| compound | space group | system | theory | remark | result |
|---|---|---|---|---|---|
| orthorhombic C8 Co1 Cu1 N12 | Cmmm | - | rev-vdW-DF2 | not the ground state; doubtful | maximum spin magnetic moment on a single atom 0.988 Bohr magnetons |
| Bi1 I1 Sr2 | - | (11-20) slab, about 10 Å thick (on the ordered crystal's own axes) | BLYP | - | electron affinity 1.87 eV |
| cubic Co1 Ga1 Mo1 | F-43m | Ni at the Co position (Ni_Co), 1 in 8 | r²SCAN | - | calculated occupied-unoccupied gap 0.000 eV |
| tetragonal Ba1 Be2 N2 (101) surface | I4/mcm | 7.0 Å film | r²SCAN+rVV10 | doubtful: it includes the strain energy of another functional's geometry | surface energy γ 1.23 J/m2 |
| Y3LuS4Te2 | C2 | - | B3LYP | doubtful: it includes the strain energy of another functional's geometry | energy relative to the composition-weighted average of Lu₂S₂Te and Y₂S₂Te in their Immm forms 0.536 meV/atom |
| tetragonal In1 Sr2 Zn7 | P-4m2 | neutral Sr vacancy defect (v_Sr), 30-atom cell | BEEF-vdW | - | DOS near E_F (about ±0.4 eV) 0.490 states/eV per atom |
| In4AlGaTe2Se4 | Cm | - | HSE06+D3 | - | calculated band gap E_g 1.33 eV |
| orthorhombic Ag1 Al6 Ni1 Ti4 | Imm2 | neutral Ni on the Al site (Ni_Al) (site 4 of 6), 24-atom cell | r²SCAN | - | average outward movement of the atoms coordinating the defect site -0.079 angstrom; maximum change in position of a host atom 0.283 angstrom |